1. gas-phase dissociation Si(OMe)4⁺ → Si(OMe)3⁺ + OCH3: ωB97M-V//ωB97X-D3(BJ) (remark: not checked against measurements) fragmentation energy at 0 K 1.68 eV
2. amorphous Ga2O3, H atom (neighbours Ga at 1.58 Å (which has 3 O); nearest O at 2.54 and 2.59 Å) at an O vacancy holding two H (charge +1; as one H on metal and a hydroxyl; the missing O was bonded to 3 Ga; nearest metals Ga at 2.0 Å, Ga at 2.2 Å, Ga at 2.6 Å, Ga at 2.7 Å and Ga at 2.9 Å): r²SCAN (remark: a learned potential made the glass; this form is never the stable one in HSE06) integrated s spin density within the atom's PAW sphere 0.006 electrons
3. aqueous cleavage of the Si-O bond of Si(OPO(OH)2)(OSiH3)2-OSiH3 (a cluster model of SiO2) by HF with H3O⁺, associative reaction path, 1 M etchant as a preformed complex, 3 added explicit waters: ωB97M-V/C-PCM//B3LYP-D4 (remark: this method missed its lab check; the change with temperature is unreliable) log10 of the reaction rate per bond in 1/s from the Eyring equation at 80 °C with the preassociated etchant complex at 1 M 3.4
4. uncovered Al(110) substrate, recoil ejection of Al from the surface, kick along the outward normal to the Al atom, which has 7 Al-Al bonds to the surface and is outermost, 0.90 nm² cell at 0 K: PBEsol on r²SCAN geometries (remark: the same calculation in r2SCAN missed its lab check on differences between elements' cohesive energies) ΔE for removal of neutral Al to infinity (all atoms frozen) 4.06 eV
5. Hf1 O4 Zr1 in Pc, substitutional silver on the hafnium site, polar orthorhombic phase, Hf and Zr in alternate (001) planes, charge -3, atom: O with 2 Zr at 2.09 to 2.11 Å, 1 Hf at 2.15 Å and 1 Ag at 2.32 Å, 2.3 Å from the defect: r²SCAN ΔSCF (remark: such values missed their lab check) O 1s XPS chemical shift vs. the equivalent site in the defect-free crystal -0.99 eV, ΔEB(O 1s) relative to the perfect-crystal O site average -0.78 eV, initial-state term of ΔEB(O 1s) (defective minus perfect crystal, same site) -0.85 eV, final-state contribution to the O 1s core-level shift relative to the same site in the perfect crystal -0.14 eV
6. reaction CoCl₂(NH₂)(g) + e⁻ → CoCl(NH₂)⁻(g) + Cl(g): CCSD(T)//ωB97X-D3(BJ) (remark: not checked against measurements) 0 K thermochemical threshold energy 0.51 eV
7. monoclinic ZrO₂(1̄11), hydroxylated (4.5 bridging OH per nm²), reaction O-H* + Ru(tmm)(CO)3 → O-Ru(CO)3(tmm·H)* (Ru(tmm)(CO)3 = tricarbonyl(trimethylenemethane)ruthenium) at a full inhibitor layer of (dimethylamino)trimethylsilane (bound by SiMe3(NMe2) + H* → SiC3H9* + C2H7N; 3.0 per nm²), 1.33 nm² supercell, gas pressure 10 Pa: transition-state theory on ωB97M-V//r²SCAN+rVV10 (remark: not checked against measurements; from a constrained structure, not a true saddle; the final products' energy is unknown; with estimated vibrations) log₁₀ of the net reaction rate per surface site (s⁻¹) at 150 °C, side reactions ignored -46.2, log₁₀ of the net reaction rate per surface site (s⁻¹) at 250 °C, side reactions ignored -37.5, log₁₀ of the net reaction rate per surface site (s⁻¹) at 350 °C, side reactions ignored -31.5
8. bare (0001)-oriented Ru, band of the antisymmetric deformation of CH3 bonded to Ru and Si (mixed with the antisymmetric deformation of CH3 bonded to Si; the higher in wavenumber of 2 such; 2 modes per cell) at the reacting site before the step Cl* + SiMe3* → SiMe3Cl (earlier: SiMe3Cl dissociates at its bond to Cl), cell area 1.0 nm²: rev-vdW-DF2 (remark: not checked against measurements) out-of-plane IR intensity per cell 0.9 km/mol
9. B4 La1 Ru4 in P4₂/n, r²SCAN geometry: HSE06 + Boltzmann transport with a constant mean free path (remark: not checked against measurements) Δρ⊥/ρ0 (orbital, averaged over three axes, Bλ = 100 T·nm) 2.0 %, Δρ⊥/ρ0 (orbital, averaged over three axes, Bλ = 1000 T·nm) 43 %, orbital Δρ∥/ρ0 averaged over three axes at Bℓ = 100 T·nm 0.82 %, orbital Δρ∥/ρ0 averaged over three axes at Bℓ = 1000 T·nm 16 %
10. wurtzite AlN in P63mc, Li on Al's site, in its lowest form at each charge: DD-r²SCAN (remark: not checked against measurements) (1-/0) defect level above the top of the valence band 1.61 eV, pressure derivative of the (0/-1) level position above the valence-band maximum -5 meV/GPa, linear pressure coefficient of E_CBM − ε(0/-1) 49 meV/GPa
11. free-standing HfO₂ slab (parent phase: tetragonal P42/nmc, orientation: (101), cation layers: 2), indices referred to a 3.6 × 3.6 × 5.2 Å cell, in-plane lattice parameters optimized, as-cut areas used, clean surfaces: r²SCAN+rVV10 (remark: not checked against measurements; the film left that phase as it relaxed, and what it became depends on the search) average bond length in cation layer 1 from the surface (averaged over both surfaces) 2.140 Å
12. W cluster of 5 atoms on β-Si₃N₄(101̄0) carrying 4.5 NH₂/nm² and 4.5 NH/nm², lowest-energy geometry found, no chemical reaction with the support: rev-vdW-DF2 (remark: the same calculation in r2SCAN+rVV10 missed its lab check; may include a change of the surface itself; rests on an intact structure that is metastable against reacting with the surface) energy released per atom when isolated adatoms aggregate into the cluster (positive if exothermic) 4.29 eV, binding energy of one atom to the rest of the adsorbed cluster, relative to an isolated adatom (positive if bound) 6.10 eV
13. single Li adatom on freestanding graphene with one C vacancy, lattice expanded 6% in both in-plane directions, at the top of the penetration barrier: r²SCAN+rVV10 out-of-plane distance from the center plane of the sheet 0.00 Å, atoms-in-molecules (AIM) charge on Li 0.84 e, m_Hirshfeld(Li) 0.15 μB, net spin magnetization 3 μB, r_min(Li–C) 1.85 Å, energy required to deform the sheet 0.33 eV
14. dimer-reconstructed Si(100)-(2×1) surface with each dimer atom capped by one H, etch step (*Si)2(*SiH)SiH + H2O2(g) → (*Si)(*SiH)SiH(OH) + *Si(OH) (H2O2 breaking the Si-Si back bond), 1.18 nm² surface cell: r²SCAN+rVV10 ZPE correction to the adsorption energy before reaction 0.03 eV, zero-point contribution to the reaction energy, referenced to the separated reactants and taken to the product 0.07 eV
15. CH₃ adsorbed on the Al/Sc-terminated (111) surface of Al₃Sc precovered with Al at 13.8 nm⁻², surface cell area 1.16 nm²: rev-vdW-DF2 nearest-neighbour C_ads–Al_surf distance 2.02 Å, d(C–H) in the adsorbate 1.10 Å
16. gaseous Al(OEt)3, name: triethoxoaluminium: binary-encounter-Bethe (BEB) theory on Hartree-Fock orbitals with an ωB97M-V threshold (remark: not checked against measurements) peak electron-impact total ionization cross section (TICS) 22.7 Å², E(σ_max) for electron-impact ionization 82 eV